First-principles data

PuHSe (space group P-6m2) | DFT-r2SCAN | theoretical band gap of the insulating spin channel 2.69 eV
monoclinic RuCdSr2O6 (space group C2/m, No. 12) | DFT-r2SCAN | theoretical band gap of the insulating spin channel 1.45 eV
monoclinic MnCu2BaBr8 (space group C2/m, No. 12) | r2SCAN+U+rVV10 | theoretical band gap of the insulating spin channel 3.62 eV
rhombohedral PdFeNi2O6 (space group R3, No. 146) | r2SCAN+U | theoretical band gap of the insulating spin channel 1.80 eV
orthorhombic CaBaF5 (space group Pmmm, No. 47) | DFT-r2SCAN | theoretical band gap of the insulating spin channel 8.46 eV
monoclinic V2S3 (space group C2/c, No. 15) | DFT-r2SCAN | theoretical band gap of the insulating spin channel 1.07 eV
cattierite (CoS2) | DFT-r2SCAN | theoretical band gap of the insulating spin channel 1.88 eV
monoclinic Zr2NaF8 (space group C2/m, No. 12) | DFT-r2SCAN | theoretical band gap of the insulating spin channel 7.15 eV
tetragonal Ta2AgO6 (space group P4/mmm, No. 123) | DFT-r2SCAN | theoretical band gap of the insulating spin channel 2.98 eV
rhombohedral AmCm4O10 (space group R-3m, No. 166) | DFT-r2SCAN | theoretical band gap of the insulating spin channel 3.53 eV
tetragonal PaCeSe4 (space group P4/mmm, No. 123) | r2SCAN+rVV10 | theoretical band gap of the insulating spin channel 0.63 eV
Cu2Ti3V(PO4)6 (space group P1) | r2SCAN+U | theoretical band gap of the insulating spin channel 2.19 eV
cubic IrTiSr2O6 (space group Fm-3m, No. 225) | DFT-r2SCAN | theoretical band gap of the insulating spin channel 1.90 eV
monoclinic Ra4RbO5 (space group C2/m, No. 12) | DFT-r2SCAN | theoretical band gap of the insulating spin channel 3.01 eV
monoclinic Cs2KC2O6 (space group C2/m, No. 12) | DFT-r2SCAN | theoretical band gap of the insulating spin channel 5.78 eV
BiPtCr2O8 (space group Cmmm) | r2SCAN+U | theoretical band gap of the insulating spin channel 1.45 eV
tetragonal Na3CmF8 (space group I4/mmm, No. 139) | DFT-r2SCAN | theoretical band gap of the insulating spin channel 3.50 eV
monoclinic U2K5Cl12 (space group C2/m, No. 12) | r2SCAN+U | theoretical band gap of the insulating spin channel 4.39 eV
monoclinic Fe2BaCsCl8 (space group C2/m, No. 12) | r2SCAN+U+rVV10 | theoretical band gap of the insulating spin channel 4.95 eV
triclinic Cu2CoTi3P6O24 (space group P1, No. 1) | r2SCAN+U | theoretical band gap of the insulating spin channel 2.77 eV
L21 VMn2Si | DFT-r2SCAN | theoretical band gap of the insulating spin channel 0.48 eV
rhombohedral Cr3ZnNa4O8 (space group R-3m, No. 166) | r2SCAN+U | theoretical band gap of the insulating spin channel 3.82 eV
trigonal Eu2KCl6 (space group P-31m, No. 162) | r2SCAN+rVV10 | theoretical band gap of the insulating spin channel 6.33 eV
Cs2NaHgF6 (space group Fm-3m) | DFT-r2SCAN | theoretical band gap of the insulating spin channel 4.76 eV